First-principles data

silver carbonate (#11), under uniaxial strain of +1.5% in the [100] direction / PBEsol / effective mass of electrons: 0.78 m₀
AsPPb2Rb2 (#160), same cell size and shape as Cs2Pb2AsP / PBEsol / effective mass of electrons: 0.53 m₀
C8H8OSe2 (#2), at p = 0.5 GPa / r2SCAN+rVV10 (remark: doubtful) / effective mass of electrons: 4.33 m₀
AgMgRbTe2 (#67) / r2SCAN (remark: doubtful) / effective mass of electrons: 0.34 m₀
Ag2Cl6LiP (#146) / r2SCAN-L (remark: doubtful) / effective mass of electrons: 2.07 m₀
ferroelectric lithium tantalate, +1.12% shear deformation between [0001] and [11-20] / SOGGA / effective mass of electrons: 0.93 m₀
Cs2AgBiBr6 (Fm-3m), +2.4% biaxial strain in the (001) plane, other dimensions held / LDA / effective mass of electrons: 0.27 m₀
Mo2ReS8V (#44), (010) biaxial strain, ε = +1.2% / optB88-vdW / effective mass of electrons: 0.75 m₀
α-H2O4U / r2SCAN+D3(BJ) (remark: doubtful) / effective mass of electrons: 4.02 m₀
Au4Sc4SeTe7 (#160) / MN15-L / effective mass of electrons: 0.36 m₀
Al4GaN5 (#87), under uniaxial strain of -3% in the [100] direction / HSE06 / effective mass of electrons: 0.38 m₀
silicon carbide (#156), under uniaxial strain of -2% in the [1-100] direction / r2SCAN / effective mass of electrons: 0.35 m₀; vs measured: unstrained SiC (phase not stated): electron mass = 0.6 m_e (mean value)